DFT results

* amorphous mixed oxide of indium, gallium and zinc in the atomic proportions 1:3:2, Ga atom (neighbours O at 1.80, 1.82, 1.83 and 1.84 Å; nearest metal Ga at 3.04 Å), quenched sample no. 1, free of defects: r²SCAN (remark: not checked against measurements; a learned potential made the glass) initial-state ΔBE(Ga 1s) vs. the Ga mean in the defect-free film -0.21 eV
* amorphous indium-gallium oxide (1:1 In:Ga), Ga atom (bonded to 4 O; 2.81 Å from the defect) at an O vacancy (charge +2; the missing O was bonded to 1 In and 2 Ga; nearest metals Ga at 2.3 Å, Ga at 2.3 Å, Ga at 2.6 Å, Ga at 2.8 Å and In at 3.1 Å): r²SCAN (remark: not checked against measurements; a learned potential made the glass; without the cell's charged background, about 0.2 eV higher per unit of positive charge; with the core hole its sign may differ) initial-state ΔBE(Ga 1s) vs. the Ga mean in the defect-free film 0.52 eV, initial-state Ga 1s core-level shift (CLS) from the same atom's binding energy in the pristine structure 0.08 eV
* amorphous indium-gallium oxide (1:2 In:Ga), Ga atom (bonded to 4 O; 3.07 Å from the defect) at an O vacancy holding two H (charge 0; as two H on metals; the missing O was bonded to 4 Ga; nearest metals Ga at 1.6 Å, Ga at 2.1 Å, Ga at 2.3 Å, Ga at 2.3 Å and Ga at 3.2 Å): r²SCAN (remark: not checked against measurements; a learned potential made the glass; with the core hole its sign may differ) initial-state ΔBE(Ga 1s) vs. the Ga mean in the defect-free film -0.38 eV, initial-state Ga 1s core-level shift (CLS) from the same atom's binding energy in the pristine structure -0.41 eV
* amorphous Ga-Zn oxide (Ga:Zn = 2:1), Ga atom (bonded to 4 O; 3.90 Å from the defect) at interstitial H (charge -1; as a hydroxyl; nearest metals Ga at 2.5 Å, Ga at 2.5 Å, Zn at 2.9 Å, Ga at 3.0 Å and Ga at 3.2 Å): r²SCAN (remark: not checked against measurements; a learned potential made the glass; metals trap two of the electrons, and in HSE06 such forms are almost never as stable as charge +1; includes a lasting rearrangement of the glass; without the cell's charged background, about 0.2 eV higher per unit of positive charge; with the core hole its sign may differ) initial-state ΔBE(Ga 1s) vs. the Ga mean in the defect-free film 0.10 eV, initial-state Ga 1s core-level shift (CLS) from the same atom's binding energy in the pristine structure -0.03 eV
* amorphous-phase InGaZnO4, Ga atom (neighbours O at 1.85, 1.86 and 1.97 Å; H at 1.55 Å; nearest metal Ga at 2.99 Å; 1.55 Å from the defect) at interstitial H (charge -1; as H on metal; nearest metals Ga at 1.6 Å, Zn at 2.9 Å, Ga at 3.2 Å, In at 3.2 Å and Ga at 3.3 Å): r²SCAN (remark: not checked against measurements; a learned potential made the glass; usually not the lowest form at this charge; without the cell's charged background, about 0.2 eV higher per unit of positive charge; with the core hole its sign may differ) initial-state ΔBE(Ga 1s) vs. the Ga mean in the defect-free film -0.06 eV, initial-state Ga 1s core-level shift (CLS) from the same atom's binding energy in the pristine structure -0.30 eV
* amorphous In-Ga-Zn oxide (In:Ga:Zn = 1:4:1), Ga atom (bonded to 5 O; to 4 O without the defect; 3.82 Å from the defect) at an O vacancy holding one H (charge -1; as H on metal; the missing O was bonded to 1 In and 2 Ga; nearest metals Ga at 1.4 Å, In at 1.9 Å, Ga at 2.1 Å, In at 3.4 Å and Ga at 3.5 Å): r²SCAN (remark: not checked against measurements; a learned potential made the glass; metals trap two of the electrons, and in HSE06 such forms are almost never as stable as charge +1; without the cell's charged background, about 0.2 eV higher per unit of positive charge; with the core hole its sign may differ) initial-state ΔBE(Ga 1s) vs. the Ga mean in the defect-free film -0.02 eV, initial-state Ga 1s core-level shift (CLS) from the same atom's binding energy in the pristine structure -0.18 eV
* amorphous gallium-zinc oxide (5:1 Ga:Zn), Ga atom (bonded to 5 O; 3.66 Å from the defect) at interstitial H (charge -1; as a hydroxyl; nearest metals Ga at 2.4 Å, Ga at 2.6 Å, Ga at 2.6 Å, Ga at 2.8 Å and Zn at 2.8 Å): r²SCAN (remark: not checked against measurements; a learned potential made the glass; it may ionize in a larger cell; metals trap two of the electrons, and in HSE06 such forms are almost never as stable as charge +1; includes a lasting rearrangement of the glass; without the cell's charged background, about 0.2 eV higher per unit of positive charge; with the core hole its sign may differ) initial-state ΔBE(Ga 1s) vs. the Ga mean in the defect-free film 0.27 eV, initial-state Ga 1s core-level shift (CLS) from the same atom's binding energy in the pristine structure 0.14 eV
* amorphous Ga2O3, Ga atom (bonded to 5 O; to 4 O without the defect; 2.91 Å from the defect) at interstitial H (charge -1; as H on metal; nearest metals Ga at 1.5 Å, Ga at 1.9 Å, Ga at 2.9 Å, Ga at 3.2 Å and Ga at 3.3 Å): r²SCAN (remark: not checked against measurements; a learned potential made the glass; usually not the lowest form at this charge; without the cell's charged background, about 0.2 eV higher per unit of positive charge; with the core hole its sign may differ) initial-state ΔBE(Ga 1s) vs. the Ga mean in the defect-free film 0.14 eV, initial-state Ga 1s core-level shift (CLS) from the same atom's binding energy in the pristine structure -0.10 eV